Simulation summary

At the PBEsol level, diffusion of the pair of substitutional Ag and a vacancy on Al sites along the Σ5 (210)[001] symmetric tilt grain boundary in L12 Al3Sc (remark: not checked against measurements) shows a segregation energy from the same defect in bulk Al3Sc (negative if bound) of -1.41 eV.